Q: What does r²SCAN+rVV10 give for the orthorhombic GaSbTe(001) surface in Pnma, No. 62?
A: The surface energy σ is 0.43 J/m^2.

Task: estimate the r²SCAN, from the optical spectrum result for monoclinic Cr3Se4.
Answer: ω_p,intra 1.73 eV